Within scalar-relativistic r2SCAN, an isolated neutral C–Al atom pair (most stable electronic state found) is found to have an energy separation of the two lowest-lying electronic configurations found at an internuclear distance of 0.25 Å of 0.44 eV, an energy separation of the two lowest-lying electronic configurations found at an internuclear distance of 0.3 Å of 0.28 eV, an energy separation of the two lowest-lying electronic configurations found at an internuclear distance of 0.35 Å of 0.05 eV, an energy separation of the two lowest-lying electronic configurations found at an internuclear distance of 0.4 Å of 0.56 eV, an energy separation of the two lowest-lying electronic configurations found at an internuclear distance of 1.1 Å of 0.98 eV and an energy separation of the two lowest-lying electronic configurations found at an internuclear distance of 1.2 Å of 0.08 eV.
Within rev-vdW-DF2, Ti(N(CH3)2)(NH2) adsorbed on N/Ti-terminated TiN(100) is found to have a sum of net atomic Bader charges over the adsorbate of -0.05 e, a ΔΦ upon adsorption (1 adsorbate per 1.07 nm²) of -0.23 eV and a maximum harmonic vibrational wavenumber of the adsorbate of 3430 1/cm.
aqueous-phase Si–O bond scission by HF + H₃O⁺ in the SiO₂ model cluster SiF₃-OSi(OH)₂F (associative reaction path, 1 M etchant as a preformed complex, 3 added explicit waters) was studied in PBE0-D3(BJ)/SMD//B3LYP-D4 (remark: this method missed its lab check), where its ΔG(separated reactants → product complex) at 25 °C equals 35.2 kJ/mol.
An O atom (of a hydroxyl; neighbours In at 2.09 Å (which has 6 O), In at 2.15 Å (6 O); H at 1.002 Å; 1.0 Å from the defect) at interstitial H (charge +1; as a hydroxyl; nearest metals In at 2.5 Å, In at 2.5 Å, In at 3.0 Å, In at 3.0 Å and In at 3.0 Å) in amorphous In-Ga-Zn-O (In:Ga:Zn = 5:1:3) was studied in LAK with a full core hole on r2SCAN geometries (remark: such values missed their lab check; a learned potential made the glass), where its chemical shift of the O K absorption edge onset vs. the same atom with the defect absent equals 1.80 eV and its O K-edge NEXAFS centroid shift referenced to the same atom without the defect equals 1.29 eV.
Within rev-vdW-DF2, interstitial O in the subsurface of Ni/Si-terminated NiSi(111) (axes b < a < c, the most weakly bound atom of an adsorbed layer of 5.2 O atoms/nm² (4 per cell), with the others left on the surface, most stable site up to 2.15 Å deep) (remark: the layer reconstructs the surface, and other reconstructions may be lower) is found to have a Δz of O from the topmost clean-surface atoms (positive outward) of -0.60 Å, a distance between O and the closest Si atom of 1.77 Å, a distance between O and the closest Ni atom of 1.95 Å, a distance between O and its nearest O neighbour in the adsorbed layer of 2.32 Å and an O Bader charge of -1.48 e.
an isolated neutral F–Hf atom pair (collision: head-on, energy: CM frame, electronic state: lowest found) was studied in scalar-relativistic MP2 (remark: not checked against measurements), where its minimum internuclear distance at a collision energy of 300 eV equals 0.688 Å, its minimum internuclear distance at a collision energy of 1000 eV equals 0.4896 Å and its minimum internuclear distance at a collision energy of 3000 eV equals 0.3352 Å.
Within ωB97M-V//ωB97X-D3(BJ), the gas-phase dissociation La(tBu)Cl2⁻ → LaCl2⁻ + tBu (remark: not checked against measurements) is found to have a dissociation energy at 0 K of 2.24 eV.
One Cl atom captured by the Si monovacancy in orthorhombic TiSi₂ in Fddd, orthorhombic (Cl coordinated by 5 Ti and 9 Si) was studied in DFT (r2SCAN), where its shortest Cl-Ti interatomic distance equals 2.50 Å, its shortest Cl-Si interatomic distance equals 2.80 Å and its Cl offset from the closest perfect-lattice Si position (a vacancy) equals 0.02 Å.
Ta at an interstitial site (Taᵢ) in 4H-SiC (4H polytype, charge 0, spin 1/2, about C3v symmetry, nucleus: C with 4 Si at 1.87 to 1.89 Å, 5.03 Å from the atom with the most spin, mean of 3 alike) was studied in r2SCAN on HSE06 geometries, where its net spin within the atom's Voronoi cell equals 0.006 electrons.
Within optB88-vdW//rev-vdW-DF2, CH₂CCCCH₂ adsorbed on the Co/Si-terminated CoSi₂(110) surface (remark: the same calculation in rev-vdW-DF2 missed its lab check on binding energies) is found to have a Gibbs adsorption energy within the harmonic approximation at 200 °C and 10 Pa of -1.60 eV, a Gibbs adsorption energy within the harmonic approximation at 300 °C and 10 Pa of -1.29 eV and a Gibbs adsorption energy within the harmonic approximation at 400 °C and 10 Pa of -0.98 eV.
The reaction GeCl4 → GeCl3* + Cl* on H-terminated Si(100)-(2×1), one H per surface dimer atom (supercell area of 1.18 nm²) was studied in r2SCAN+rVV10 (remark: not checked against measurements), where its reaction energy from the separated reactants to the adsorbed products equals -0.84 eV.
Within DD-r2SCAN + one-dimensional multiphonon theory with HSE06 coupling, Cd on Ga's site next to a vacancy of N in wurtzite GaN in P63mc (net spin 1 μB at charge +1 and 0 μB at charge 0) (remark: one charge is never the lowest (negative U); from an extrapolated curve; such values missed their lab check badly, and real capture can be far faster) is found to have a σ_p(T = 300 K) for direct multiphonon capture of a hole at a defect of charge 0 of 5.9e-16 cm².
Within DFT (r2SCAN), interstitial F at the coincidence interface of RuAl(110) with Ti-terminated TiN(111) (one solute atom per 1.64 nm², matched at 13:21 surface cells, rotated by 11.3°, TiN strained by 1.7% and -1.2%) (remark: not checked against measurements; an idealized interface, with no sites tried inside the TiN; the conductor would break within itself first) is found to have a fracture-surface segregation energy of an interstitial solute relative to bulk RuAl, solute on the RuAl side (negative if bound) of -4.48 eV.
O at the coincidence interface of Mo(001) with TiN(001) (one solute atom per 0.79 nm², matched at 8:9 surface cells, rotated by 45°, TiN strained by -0.7% and -0.7%) was studied in DFT-PBEsol (remark: the same calculation in r2SCAN missed its lab check; an idealized interface, with no sites tried inside the TiN), where its Rice-Wang strengthening energy per solute atom (positive = strengthening, negative = embrittling), solute remaining on the TiN surface equals 0.35 eV.
Within rev-vdW-DF2, the elementary step CH₂CCH₂* + O* → CH₂CCH* + OH* on Ir(211) (remark: not checked against measurements) is found to have a surface reaction energy ΔE, each adsorbate in its own cell of -0.19 eV.
Within ωB97M(2) with measured sublimation enthalpies and rev-vdW-DF2's formation energy of the solid, the reaction 3 RhCp(CO)2(g) + 4 SiH3N(CH3)2(g) → Rh3Si4(s) + 3 CpH(g) + 4 CH3NCH2(g) + 6 CO(g) + 13/2 H2(g) (remark: the same calculation in ωB97M-V missed its lab check) is found to have a reaction enthalpy at 298 K of 3.13 eV.